At the GGA-PBEsol level, the (100) surface of CoNiAl2 (P21) (13.7 Å film) shows a mean density of states in a window of roughly ±0.2 eV centred on E$_{F}$ of 0.652 states/eV per atom.
According to BLYP, the (100) surface of Ti2GeSi3 (C2) (8.4 Å film) has a mean density of states in a window of roughly ±0.2 eV centred on E$_{F}$ of 0.485 states/eV per atom.
According to GGA-PBE, CoNi$_{2}$Al$_{3}$ (P$\bar{3}$m1) has a mean density of states in a window of roughly ±0.2 eV centred on E$_{F}$ of 0.644 states/eV per atom.
According to GGA-PBEsol, Ti$_{2}$InN$_{3}$ (P$\bar{3}$m1) has a mean density of states in a window of roughly ±0.2 eV centred on E$_{F}$ of 0.297 states/eV per atom.
At the GGA-PBE level, a (111) slab of CeSn$_{3}$ (about 8 Å thick, with yttrium in place of the outermost cerium) (remark: doubtful) shows a mean density of states in a window of roughly ±0.2 eV centred on E$_{F}$ of 0.813 states/eV per atom.
According to GGA-PBEsol, RhPt(10$\bar{1}$0) (R$\bar{3}$m) (5.5 Å thick layer) has a mean density of states in a window of roughly ±0.2 eV centred on E$_{F}$ of 1.822 states/eV per atom.
At the r²SCAN level, TiPtNiAl$_{3}$(0 1 0) (Amm2) (3.9 Å thick layer) shows a mean density of states in a window of roughly ±0.2 eV centred on E$_{F}$ of 0.685 states/eV per atom.
According to vdW-DF-cx, the (11-20) surface of NiPt (P-6m2) (6.8 Å film) has a mean density of states in a window of roughly ±0.2 eV centred on E$_{F}$ of 1.727 states/eV per atom, a spin polarization around the Fermi energy of -56.40 % and a largest local magnetic moment (spin contribution) of 0.833 μ_B.